Relaxed structures from a DFT study of cyclo[C(CHCH2)CCHCHCH] adsorbed on Al-terminated NiAl(100)

They can include metastable forms and reference structures, such as a clean host or a free molecule. Learned potentials proposed many of the starting structures, and made any amorphous part.

A slab (Al48C7H6Ni36), relaxed in rev-vdW-DF2 with the first 48 atoms held:
97
Lattice="10.3862 0 0 -3.9947 9.5872 0 0 0 25" pbc="T T F"
Al 1.997 0.4 6
Al 5.992 1.198 6
Al -0.399 1.997 6
Al 3.595 2.796 6
Al 7.59 3.595 6
Al 1.198 4.394 6
Al 5.193 5.193 6
Al -1.198 5.992 6
Al 2.796 6.791 6
Al 6.791 7.59 6
Al 0.399 8.389 6
Al 4.394 9.188 6
Ni 0 0 7.44
Ni 3.995 0.799 7.44
Ni 7.989 1.598 7.44
Ni 1.598 2.397 7.44
Ni 5.593 3.196 7.44
Ni -0.799 3.995 7.44
Ni 3.196 4.794 7.44
Ni 7.19 5.593 7.44
Ni 0.799 6.392 7.44
Ni 4.794 7.19 7.44
Ni -1.598 7.989 7.44
Ni 2.397 8.788 7.44
Al 1.997 0.4 8.881
Al 5.992 1.198 8.881
Al -0.399 1.997 8.881
Al 3.595 2.796 8.881
Al 7.59 3.595 8.881
Al 1.198 4.394 8.881
Al 5.193 5.193 8.881
Al -1.198 5.992 8.881
Al 2.796 6.791 8.881
Al 6.791 7.59 8.881
Al 0.399 8.389 8.881
Al 4.394 9.188 8.881
Ni 0 0 10.321
Ni 3.995 0.799 10.321
Ni 7.989 1.598 10.321
Ni 1.598 2.397 10.321
Ni 5.593 3.196 10.321
Ni -0.799 3.995 10.321
Ni 3.196 4.794 10.321
Ni 7.19 5.593 10.321
Ni 0.799 6.392 10.321
Ni 4.794 7.19 10.321
Ni -1.598 7.989 10.321
Ni 2.397 8.788 10.321
Al 2 0.395 11.726
Al -0.416 1.992 11.744
Al -1.183 5.935 11.747
Al 5.995 1.199 11.794
Al 3.586 2.791 11.754
Al 7.58 3.599 11.787
Al 1.191 4.416 11.775
Al 5.198 5.23 11.77
Al 2.816 6.822 11.801
Al 6.789 7.578 11.768
Al 0.454 8.405 11.777
Al 4.342 9.172 11.795
Ni 10.336 0.004 13.112
Ni -1.531 7.924 13.057
Ni 1.554 2.396 13.223
Ni 5.543 3.257 13.194
Ni 3.203 4.804 13.171
Ni 3.972 0.786 13.272
Ni 8.013 1.564 13.285
Ni -0.789 3.877 13.259
Ni 7.171 5.628 13.328
Ni 0.839 6.47 13.309
Ni 4.881 7.259 13.373
Ni 2.385 8.811 13.449
Al 1.943 0.375 14.449
Al -1.161 5.896 14.498
Al 5.958 1.294 14.608
Al 3.551 2.805 14.586
Al 7.559 3.574 14.609
Al 1.224 4.408 14.597
Al 5.163 5.207 14.633
Al 2.834 6.755 14.642
Al -0.357 1.96 14.73
Al 6.947 7.674 14.7
Al 0.274 8.433 14.751
Al 4.426 9.194 14.784
C -2.435 8.732 16.136
C -0.15 1.064 16.613
C -1.009 8.486 16.58
C 9.015 0.111 16.654
C 1.165 0.389 16.74
H -0.743 7.466 16.901
H 8.161 0.639 17.113
H 5.233 8.812 17.28
H -0.211 1.858 17.375
C 2.276 0.89 17.523
C -0.679 9.575 17.478
H 4.263 0.082 18.011
H 2.261 1.831 18.073

A slab (Al48C7H6Ni36), relaxed in rev-vdW-DF2 with the first 48 atoms held:
97
Lattice="10.3862 0 0 -3.9947 9.5872 0 0 0 25" pbc="T T F"
Al 1.997 0.4 6
Al 5.992 1.198 6
Al -0.399 1.997 6
Al 3.595 2.796 6
Al 7.59 3.595 6
Al 1.198 4.394 6
Al 5.193 5.193 6
Al -1.198 5.992 6
Al 2.796 6.791 6
Al 6.791 7.59 6
Al 0.399 8.389 6
Al 4.394 9.188 6
Ni 0 0 7.44
Ni 3.995 0.799 7.44
Ni 7.989 1.598 7.44
Ni 1.598 2.397 7.44
Ni 5.593 3.196 7.44
Ni -0.799 3.995 7.44
Ni 3.196 4.794 7.44
Ni 7.19 5.593 7.44
Ni 0.799 6.392 7.44
Ni 4.794 7.19 7.44
Ni -1.598 7.989 7.44
Ni 2.397 8.788 7.44
Al 1.997 0.4 8.881
Al 5.992 1.198 8.881
Al -0.399 1.997 8.881
Al 3.595 2.796 8.881
Al 7.59 3.595 8.881
Al 1.198 4.394 8.881
Al 5.193 5.193 8.881
Al -1.198 5.992 8.881
Al 2.796 6.791 8.881
Al 6.791 7.59 8.881
Al 0.399 8.389 8.881
Al 4.394 9.188 8.881
Ni 0 0 10.321
Ni 3.995 0.799 10.321
Ni 7.989 1.598 10.321
Ni 1.598 2.397 10.321
Ni 5.593 3.196 10.321
Ni -0.799 3.995 10.321
Ni 3.196 4.794 10.321
Ni 7.19 5.593 10.321
Ni 0.799 6.392 10.321
Ni 4.794 7.19 10.321
Ni -1.598 7.989 10.321
Ni 2.397 8.788 10.321
Al -0.399 1.995 11.733
Al 1.223 4.386 11.749
Al 2.771 6.778 11.739
Al 4.396 9.211 11.734
Al 2.011 0.386 11.784
Al 5.961 1.216 11.777
Al 3.626 2.794 11.775
Al 7.591 3.611 11.774
Al 5.203 5.177 11.774
Al -1.21 6.02 11.769
Al 6.806 7.568 11.769
Al 0.371 8.379 11.782
Ni 4.743 7.192 13.106
Ni 2.396 8.789 13.134
Ni 7.957 1.653 13.245
Ni 1.614 2.38 13.219
Ni -0.764 4.022 13.159
Ni -3.964 9.556 13.18
Ni 3.935 0.76 13.315
Ni 5.668 3.244 13.325
Ni 3.214 4.816 13.268
Ni 7.222 5.566 13.31
Ni 0.787 6.315 13.261
Ni -1.641 8.027 13.396
Al -0.42 1.958 14.48
Al 3.641 2.809 14.549
Al 4.374 9.176 14.525
Al 5.984 1.151 14.605
Al 5.185 5.264 14.635
Al -1.179 5.993 14.635
Al 2.802 6.836 14.579
Al 6.676 7.593 14.602
Al 0.455 8.363 14.601
Al 1.24 4.348 14.65
Al 1.935 0.442 14.843
Al 7.614 3.552 14.795
C -1.567 3.893 16.375
C -0.082 1.776 16.494
C -0.314 3.208 16.62
C 1.269 1.092 16.7
C -1.307 5.296 16.706
H 9.445 1.188 16.842
C 0.729 4.218 16.821
C 0.062 5.475 16.998
H -2.087 6.024 16.953
H 2.022 1.773 17.129
H 1.696 4.004 17.284
H 0.539 6.395 17.333
H 1.171 0.248 17.4

A slab (Al48C7H6Ni36), relaxed in rev-vdW-DF2 with the first 48 atoms held:
97
Lattice="10.3862 0 0 -3.9947 9.5872 0 0 0 25" pbc="T T F"
Al 1.997 0.4 6
Al 5.992 1.198 6
Al -0.399 1.997 6
Al 3.595 2.796 6
Al 7.59 3.595 6
Al 1.198 4.394 6
Al 5.193 5.193 6
Al -1.198 5.992 6
Al 2.796 6.791 6
Al 6.791 7.59 6
Al 0.399 8.389 6
Al 4.394 9.188 6
Ni 0 0 7.44
Ni 3.995 0.799 7.44
Ni 7.989 1.598 7.44
Ni 1.598 2.397 7.44
Ni 5.593 3.196 7.44
Ni -0.799 3.995 7.44
Ni 3.196 4.794 7.44
Ni 7.19 5.593 7.44
Ni 0.799 6.392 7.44
Ni 4.794 7.19 7.44
Ni -1.598 7.989 7.44
Ni 2.397 8.788 7.44
Al 1.997 0.4 8.881
Al 5.992 1.198 8.881
Al -0.399 1.997 8.881
Al 3.595 2.796 8.881
Al 7.59 3.595 8.881
Al 1.198 4.394 8.881
Al 5.193 5.193 8.881
Al -1.198 5.992 8.881
Al 2.796 6.791 8.881
Al 6.791 7.59 8.881
Al 0.399 8.389 8.881
Al 4.394 9.188 8.881
Ni 0 0 10.321
Ni 3.995 0.799 10.321
Ni 7.989 1.598 10.321
Ni 1.598 2.397 10.321
Ni 5.593 3.196 10.321
Ni -0.799 3.995 10.321
Ni 3.196 4.794 10.321
Ni 7.19 5.593 10.321
Ni 0.799 6.392 10.321
Ni 4.794 7.19 10.321
Ni -1.598 7.989 10.321
Ni 2.397 8.788 10.321
Al 1.994 0.408 11.722
Al 3.589 2.795 11.735
Al 5.195 5.223 11.741
Al 6.015 1.195 11.777
Al -0.405 1.995 11.774
Al 7.615 3.589 11.78
Al 1.177 4.408 11.777
Al -1.189 5.96 11.757
Al 2.787 6.817 11.782
Al 6.784 7.565 11.758
Al 0.431 8.39 11.77
Al 4.357 9.182 11.789
Ni 5.583 3.25 13.128
Ni 3.199 4.8 13.129
Ni -1.585 7.993 13.136
Ni 6.377 9.543 13.128
Ni 3.995 0.789 13.193
Ni 1.591 2.402 13.238
Ni 8.038 1.563 13.303
Ni -0.772 3.895 13.339
Ni 7.183 5.587 13.279
Ni 0.797 6.451 13.306
Ni 4.776 7.221 13.291
Ni 2.384 8.81 13.4
Al 1.996 0.399 14.505
Al 3.607 2.819 14.544
Al -1.199 5.968 14.507
Al 5.953 1.293 14.591
Al 7.555 3.568 14.616
Al 1.254 4.408 14.61
Al 5.146 5.167 14.58
Al 2.803 6.741 14.634
Al -0.314 1.909 14.735
Al 6.738 7.535 14.655
Al 0.33 8.444 14.721
Al 4.394 9.178 14.766
C -2.861 8.086 16.379
C -0.022 0.855 16.546
C 9.03 0.082 16.631
C -2.82 9.538 16.571
C -1.572 7.608 16.689
C 2.54 0.314 16.781
H -1.302 6.546 16.806
C -0.631 8.694 16.83
H 8.253 0.744 17.049
H 2.893 1.3 17.088
H 0.096 1.609 17.345
H 5.121 8.785 17.288
H 0.279 8.658 17.438
